Simulation summary

F6 Li1 Pd1 in R3̄, rhombohedral by r²SCAN+rVV10 -> density ρ 4.24 g/cc, decomposition energy (negative if stable) -8 meV atom⁻¹, E_coh per atom 3.18 eV/atom
ThMn2 in P6/mmm by r²SCAN+rVV10 -> density ρ 8.72 g/cc, E_coh per atom 4.29 eV/atom, D(E_F) 0.944 per eV per atom